DFT results

* Sr2Pt4Zn3Ga (C222), Mn substituting for Pt (site 1 of 3), 1 in 12: r2SCAN meta-GGA density of states within about 0.4 eV of the Fermi level 0.388 states/eV per atom, spin polarisation near the Fermi level -5.99 %, net spin moment of the cell 3.91 μB, largest spin moment on one atom 4.142 μB
* Ca2CuN2 (No. 139), silver incorporated on the copper sublattice, 1 in 9: DFT (PBEsol) density of states within about 0.4 eV of the Fermi level 0.587 states/eV per atom
* Hf2MoGa5 (No. 139), neutral antisite gallium on the hafnium sublattice, 32-atom cell: HSE06 hybrid DFT density of states within about 0.4 eV of the Fermi level 0.372 states/eV per atom
* Ag2AuSn (No. 123), neutral vacant tin site, 32-atom cell: DFT (PBEsol) density of states within about 0.4 eV of the Fermi level 0.306 states/eV per atom
* Ti4CoZn3 (No. 123), neutral antisite cobalt on the zinc sublattice (next to 8 Ti and 6 Zn), 32-atom cell: r2SCAN meta-GGA (remark: doubtful: the cells may be in different spin or electronic states, so their differences needn't come from the stated change) density of states within about 0.4 eV of the Fermi level 0.676 states/eV per atom, net spin moment of the cell 6.243 μB
* AgInSe2 (P3m1), P substituting for Se (next to 3 Ag and 1 In), 1 in 18: DFT (PBEsol) density of states within about 0.4 eV of the Fermi level 0.195 states/eV per atom
* Y2Ni4GaGe3 (No. 115): r2SCAN+rVV10 density of states within about 0.4 eV of the Fermi level 0.566 states/eV per atom
* Al3TeSe3 (No. 6): SG4 density of states within about 0.4 eV of the Fermi level 0.195 states/eV per atom
* Ta2Al (No. 141): DFT (PBEsol) (remark: doubtful: the average over energy may be far from the value at the Fermi level itself, and can even change the other way) density of states within about 0.4 eV of the Fermi level 0.522 states/eV per atom
* RhMn3Se8 (P-3m1): r2SCAN meta-GGA density of states within about 0.4 eV of the Fermi level 0.337 states/eV per atom, spin polarisation near the Fermi level 33.69 %, largest spin moment on one atom 3.351 μB
* 211 MAX phase Ta2AlC, beryllium incorporated on the aluminum sublattice, 1 in 8: DFT (PBEsol) density of states within about 0.4 eV of the Fermi level 0.311 states/eV per atom
* Ca2AgTeO6 (No. 1): HSE06 hybrid DFT density of states within about 0.4 eV of the Fermi level 0.228 states/eV per atom
* MnPd3Al4 (No. 123), iron incorporated on the manganese sublattice, 1 in 4: DFT (PBEsol) density of states within about 0.4 eV of the Fermi level 0.482 states/eV per atom, spin polarisation near the Fermi level -25.09 %, net spin moment of the cell 3.829 μB, largest spin moment on one atom 1.631 μB
* Y2Pt2Pd4B (No. 139): r2SCAN+rVV10 density of states within about 0.4 eV of the Fermi level 0.342 states/eV per atom
* Pd15AuIn4 (No. 123), neutral antisite gold on the indium sublattice (site 2 of 2), 40-atom cell: r2SCAN+rVV10 density of states within about 0.4 eV of the Fermi level 0.811 states/eV per atom
* Hf2MoPt (No. 123), neutral vacant platinum site, 32-atom cell: r2SCAN meta-GGA density of states within about 0.4 eV of the Fermi level 0.668 states/eV per atom
* YRhPt (No. 74): r2SCAN meta-GGA density of states within about 0.4 eV of the Fermi level 0.702 states/eV per atom
* Cu4GaP10 (No. 160): DFT-LDA density of states within about 0.4 eV of the Fermi level 0.336 states/eV per atom
* BAl4PSb4 (No. 8): r2SCAN meta-GGA density of states within about 0.4 eV of the Fermi level 0.034 states/eV per atom
* Ga5AlN2As4 (No. 8): r2SCAN+D3(BJ)-ATM density of states within about 0.4 eV of the Fermi level 0.022 states/eV per atom
* Y2IrAuC (P4/mmm), Ni substituting for Au, 12.5% Ni: r2SCAN meta-GGA density of states within about 0.4 eV of the Fermi level 0.352 states/eV per atom
* Sc2IrPd3Si4 (No. 115), neutral antisite silicon on the palladium sublattice (5-fold site), 40-atom cell: HSE06 hybrid DFT density of states within about 0.4 eV of the Fermi level 0.300 states/eV per atom
* YNb2Ru3 (No. 123), neutral antisite ruthenium on the niobium sublattice, 24-atom cell: r2SCAN+D3(BJ) density of states within about 0.4 eV of the Fermi level 0.794 states/eV per atom
* ordered ZrSb0.5P0.5 (No. 194): LAK density of states within about 0.4 eV of the Fermi level 0.281 states/eV per atom